Calculated properties

Within HSE, RuAl4Ni5 (space group P3m1) (on the lattice of RuCo4Ni5) is found to have a calculated VBM–CBM gap of 0.00 eV.
VAg₄ (space group C2/m, No. 12) was studied in GGA-PBEsol, where its formation energy equals 0.24 eV atom⁻¹.
TaMnAu₆ (space group C2/m, No. 12) was studied in HSEsol, where its magnetic moment equals 0.59 μB/atom.
C₃H₉ISn (space group P2₁/m, No. 11) (P = 3 GPa) was studied in HSE06+D3(BJ), where its calculated minimum direct band gap equals 4.666 eV.